Computed values

CH2C(O)CHCHCHCH adsorbed on Pt(111); rev-vdW-DF2; shortest bond from adsorbate C to surface Pt: 2.05 Å; longest C-C bond length within the adsorbate: 1.53 Å; C-O bond length within the adsorbate: 1.22 Å